Calculated properties

r²SCAN on r²SCAN+rVV10 geometries run on bare Mo(110) surface, Ru atom (bonded to 5 C, and to 4 Mo of the surface) of intact adsorbed (benzene)(1,3-cyclohexadiene)ruthenium, adsorption density 0.89 nm⁻² (remark: partly dissociated, with a bond stretched by over 18%) finished: Bader atomic charge q(Ru) in the electronic ground state = -0.03 e, Ru Bader charge (core-hole state, incl. hole charge) = -0.27 e, core-hole-induced increase in the adsorbate's Bader electron count (overestimates CT) = 1.02
r²SCAN on r²SCAN+rVV10 geometries run on pristine RuAl(110), surface Ru atom (bonded to 6 Al and 4 Ru, and to 2 C of the adsorbate; 0.2 Å above the adsorbate-free surface's top heavy atom; one of 3 alike) beside intact adsorbed (benzene)(1,3-cyclohexadiene)ruthenium, adsorption density 1.00 nm⁻² (remark: partly dissociated, with a bond stretched by over 18%; at best metastable, as a reacted form is lower) finished: Bader atomic charge q(Ru) in the electronic ground state = -1.33 e, Ru Bader charge (core-hole state, incl. hole charge) = -1.27 e, difference between the highest and lowest initial-state Ru 3d5/2 shifts of like atoms = 0.11 eV
r²SCAN run on Ru atom dissolved interstitially in amorphous Sc2O3, q = +1, ensemble mean over amorphous models, lowest-energy site in each (remark: a learned potential made the glass) finished: Ru Bader charge = 0.64 e, N↑ − N↓ = 1 Bohr magnetons
r²SCAN on r²SCAN+rVV10 geometries run on Ru(0001), with a quarter layer of O in hcp hollows (2×2), surface Ru atom (bonded to H and 9 Ru; 1.2 Å below the adsorbate-free surface's top heavy atom; one of 2 alike) beside intact adsorbed Hf(MeCp)2Me(OMe), coverage 0.57 per nm² (remark: at best metastable, as a reacted form is lower) finished: Bader atomic charge q(Ru) in the electronic ground state = 0.01 e, Ru Bader charge (core-hole state, incl. hole charge) = -0.27 e
r²SCAN run on NiSi2 (Fm-3m), Ru migration by the interstitial mechanism finished: net Bader charge of the Ru atom in the transition state = -1.12 e, local magnetic moment on Ru in the transition state = 0 Bohr magnetons, V_rel (saddle point) = 16.5 Å^3, nearest ruthenium-silicon distance at the transition state = 2.23 Å, nearest ruthenium-nickel distance at the transition state = 2.47 Å